DFT results

formula; case; theory; remark; result
a-InZnO (In:Zn = 1:3); "Zn atom (bonded to 3 O; to 5 O without the defect; 1.92 Å from the defect) at an O vacancy (charge 0; the missing O was bonded to 1 In and 3 Zn; nearest metals In at 1.7 Å, Zn at 1.8 Å, Zn at 1.9 Å, Zn at 2.3 Å and Zn at 3.4 Å)"; LAK on r2SCAN geometries; "such values missed their lab check; a learned potential made the glass"; zinc-67 quadrupolar coupling C_Q 12.0 MHz
gaseous Mg(NH2)(OiPr); name: amido(isopropoxo)magnesium; ωB97M-V without VV10//ωB97X-D3(BJ); -; dipole moment 0.45 D